Computed values

r2SCAN run on amorphous gallium-zinc oxide (1:5 Ga:Zn), Zn atom (bonded to 5 O at 2.03 to 2.09 Å), quenched structure 2, no defects (remark: such values missed their lab check; a learned potential made the glass; the sign means little, as η is near 1) finished: ⁶⁷Zn quadrupolar coupling constant C_Q = 10.6 MHz, asymmetry ηQ of the quadrupole coupling tensor = 0.91
HSE06 on r²SCAN geometries run on amorphous InGaZnO_x (In/Ga/Zn molar ratio 1/3/6), Zn atom (bonded to 6 O; to 4 O without the defect; 2.48 Å from the defect) at interstitial H (charge +1; as a hydroxyl; nearest metals Ga at 2.3 Å, Zn at 2.5 Å, In at 2.6 Å, In at 2.9 Å and Ga at 2.9 Å) (remark: such values missed their lab check; a learned potential made the glass) finished: ⁶⁷Zn quadrupolar coupling constant C_Q = -27.9 MHz
HSE06 on r²SCAN geometries run on amorphous indium-zinc oxide (1:2 In:Zn), Zn atom (bonded to 5 O; to 4 O without the defect; 3.81 Å from the defect) at an O vacancy (charge +2; the missing O was bonded to 1 In and 3 Zn; nearest metals In at 2.3 Å, Zn at 2.4 Å, Zn at 2.5 Å, Zn at 2.7 Å and Zn at 3.3 Å) (remark: such values missed their lab check; a learned potential made the glass) finished: ⁶⁷Zn quadrupolar coupling constant C_Q = -10.1 MHz
HSE06 on r²SCAN geometries run on InGaZnO4 (amorphous, quench rate = 3 K/ps), Zn atom (bonded to 5 O at 1.96 to 2.40 Å), quenched structure 2, no defects (remark: such values missed their lab check; a learned potential made the glass) finished: ⁶⁷Zn quadrupolar coupling constant C_Q = -28.0 MHz
r²SCAN with semicore states run on amorphous indium-zinc oxide (1:3 In:Zn), Zn atom (bonded to 5 O at 1.97 to 2.29 Å), quenched structure 2, no defects (remark: such values missed their lab check; a learned potential made the glass; the sign means little, as η is near 1) finished: ⁶⁷Zn quadrupolar coupling constant C_Q = 30.2 MHz
LAK on r²SCAN geometries run on amorphous InGaZnO_x (In/Ga/Zn molar ratio 1/1/4), Zn atom (bonded to 4 O; 3.89 Å from the defect) at an O vacancy (charge +2; the missing O was bonded to 1 In, 1 Ga and 2 Zn; nearest metals Zn at 1.7 Å, Zn at 2.1 Å, Ga at 2.3 Å, In at 2.7 Å and Zn at 3.1 Å) (remark: such values missed their lab check; a learned potential made the glass) finished: ⁶⁷Zn quadrupolar coupling constant C_Q = 24.3 MHz
r2SCAN run on amorphous InGaZnO_x (In/Ga/Zn molar ratio 1/3/2), Zn atom (bonded to 4 O; 3.90 Å from the defect) at an O vacancy holding one H (charge -1; as H on metal; the missing O was bonded to 1 Ga and 3 Zn; nearest metals Ga at 1.6 Å, Zn at 1.6 Å, Ga at 2.0 Å, Ga at 3.2 Å and Ga at 3.3 Å) (remark: such values missed their lab check; a learned potential made the glass; it may ionize in a larger cell; metals trap two of the electrons, and in HSE06 such forms are almost never as stable as charge +1) finished: ⁶⁷Zn quadrupolar coupling constant C_Q = 24.4 MHz, asymmetry ηQ of the quadrupole coupling tensor = 0.20
LAK on r²SCAN geometries run on amorphous InGaZnO_x (In/Ga/Zn molar ratio 2/1/1), Zn atom (bonded to 3 O and 1 H; to 4 O without the defect; 1.94 Å from the defect) at an O vacancy holding two H (charge 0; as two H on metals; the missing O was bonded to 3 In and 1 Zn; nearest metals In at 2.0 Å, In at 2.2 Å, In at 2.3 Å, Zn at 3.1 Å and Ga at 3.6 Å) (remark: such values missed their lab check; a learned potential made the glass; the sign means little, as η is near 1) finished: ⁶⁷Zn quadrupolar coupling constant C_Q = -42.5 MHz
LAK on r²SCAN geometries run on amorphous InGaZnO_x (In/Ga/Zn molar ratio 3/2/1), Zn atom (bonded to 5 O; 3.65 Å from the defect) at an O vacancy holding one H (charge +1; as H on metal; the missing O was bonded to 3 In and 1 Ga; nearest metals Ga at 2.1 Å, In at 2.2 Å, In at 2.3 Å, In at 2.6 Å and Zn at 3.6 Å) (remark: such values missed their lab check; a learned potential made the glass) finished: ⁶⁷Zn quadrupolar coupling constant C_Q = 25.1 MHz
r2SCAN run on amorphous In-Ga-Zn oxide (In:Ga:Zn = 4:2:3), Zn atom (neighbours O at 1.92, 2.01, 2.05, 2.12 and 2.32 Å; nearest metal Zn at 3.03 Å; 2.64 Å from the defect) at interstitial H (charge +1; as a hydroxyl; nearest metals Zn at 2.3 Å, Zn at 2.6 Å, Zn at 2.7 Å, In at 2.8 Å and In at 2.8 Å) (remark: such values missed their lab check; a learned potential made the glass) finished: ⁶⁷Zn quadrupolar coupling constant C_Q = 40.7 MHz, asymmetry ηQ of the quadrupole coupling tensor = 0.47
LAK on r²SCAN geometries run on amorphous InGaZnO_x (In/Ga/Zn molar ratio 2/1/2), Zn atom (bonded to 4 O at 1.87 to 2.12 Å), quenched structure 2, no defects (remark: such values missed their lab check; a learned potential made the glass; the sign means little, as η is near 1) finished: ⁶⁷Zn quadrupolar coupling constant C_Q = 33.7 MHz
HSE06 on r²SCAN geometries run on amorphous indium-zinc oxide (1:1 In:Zn), Zn atom (bonded to 4 O; to 5 O without the defect; 2.64 Å from the defect) at an O vacancy (charge 0; the missing O was bonded to 1 In and 3 Zn; nearest metals In at 1.7 Å, Zn at 1.7 Å, Zn at 1.7 Å, Zn at 2.6 Å and Zn at 3.3 Å) (remark: such values missed their lab check; a learned potential made the glass) finished: ⁶⁷Zn quadrupolar coupling constant C_Q = 22.3 MHz
HSE06 on r²SCAN geometries run on amorphous In-Ga-Zn oxide (In:Ga:Zn = 2:1:3), Zn atom (bonded to 4 O; 3.55 Å from the defect) at an O vacancy holding one H (charge -1; as H on metal; the missing O was bonded to 1 In and 2 Zn; nearest metals Zn at 1.9 Å, Zn at 2.2 Å, In at 2.4 Å, In at 2.8 Å and Zn at 3.1 Å) (remark: such values missed their lab check; a learned potential made the glass; it may ionize in a larger cell; metals trap two of the electrons, and in HSE06 such forms are almost never as stable as charge +1) finished: ⁶⁷Zn quadrupolar coupling constant C_Q = 23.3 MHz
r2SCAN run on amorphous indium-zinc oxide (2:1 In:Zn), Zn atom (bonded to 5 O; 3.28 Å from the defect) at an O vacancy (charge 0; the missing O was bonded to 2 In and 2 Zn; nearest metals In at 1.7 Å, Zn at 2.2 Å, In at 2.4 Å, Zn at 2.6 Å and Zn at 3.3 Å) (remark: such values missed their lab check; a learned potential made the glass) finished: ⁶⁷Zn quadrupolar coupling constant C_Q = 17.9 MHz, asymmetry ηQ of the quadrupole coupling tensor = 0.61
r2SCAN run on amorphous InGaZnO_x (In/Ga/Zn molar ratio 1/1/2), Zn atom (bonded to 5 O; 2.45 Å from the defect) at interstitial H (charge -1; as a hydroxyl; nearest metals Zn at 2.3 Å, Zn at 2.5 Å, Zn at 2.6 Å, In at 2.9 Å and Zn at 2.9 Å) (remark: such values missed their lab check; a learned potential made the glass; it may ionize in a larger cell; metals trap two of the electrons, and in HSE06 such forms are almost never as stable as charge +1; includes a lasting rearrangement of the glass) finished: ⁶⁷Zn quadrupolar coupling constant C_Q = -11.8 MHz, asymmetry ηQ of the quadrupole coupling tensor = 0.40
r2SCAN run on amorphous indium-zinc oxide (1:5 In:Zn), Zn atom (bonded to 4 O; 3.60 Å from the defect) at an O vacancy holding one H (charge +1; as H on metal; the missing O was bonded to 3 In; nearest metals In at 2.1 Å, In at 2.2 Å, In at 2.9 Å, In at 3.5 Å and Zn at 3.6 Å) (remark: such values missed their lab check; a learned potential made the glass) finished: ⁶⁷Zn quadrupolar coupling constant C_Q = -16.2 MHz, asymmetry ηQ of the quadrupole coupling tensor = 0.60
r²SCAN with semicore states run on amorphous InGaZnO_x (In/Ga/Zn molar ratio 2/3/1), Zn atom (bonded to 5 O at 1.92 to 2.35 Å), quenched structure 1, no defects (remark: such values missed their lab check; a learned potential made the glass) finished: ⁶⁷Zn quadrupolar coupling constant C_Q = 25.3 MHz
r²SCAN with semicore states run on amorphous InGaZnO_x (In/Ga/Zn molar ratio 5/1/3), Zn atom (bonded to 4 O at 1.94 to 2.06 Å), quenched structure 4, no defects (remark: such values missed their lab check; a learned potential made the glass) finished: ⁶⁷Zn quadrupolar coupling constant C_Q = 22.2 MHz
LAK on r²SCAN geometries run on amorphous InGaZnO_x (In/Ga/Zn molar ratio 1/4/1), Zn atom (bonded to 4 O; 2.99 Å from the defect) at an O vacancy (charge +2; the missing O was bonded to 1 In and 2 Ga; nearest metals Ga at 1.7 Å, Ga at 2.1 Å, In at 2.8 Å, Zn at 3.0 Å and Ga at 3.4 Å) (remark: such values missed their lab check; a learned potential made the glass; the sign means little, as η is near 1) finished: ⁶⁷Zn quadrupolar coupling constant C_Q = 24.6 MHz
HSE06 on r²SCAN geometries run on amorphous InGaZnO_x (In/Ga/Zn molar ratio 4/1/1), Zn atom (bonded to 4 O at 1.92 to 2.08 Å), quenched structure 3, no defects (remark: such values missed their lab check; a learned potential made the glass) finished: ⁶⁷Zn quadrupolar coupling constant C_Q = 23.7 MHz